Computed values

Compound  Symmetry  System  Theory  Calculated energy band gap [eV]
Ba3Au3Ag2(110) surface  Cmcm  8.8 Å thin film  DFT-LDA  0.00
Zr3Zn4In2  C2/m  -  SG4  0.00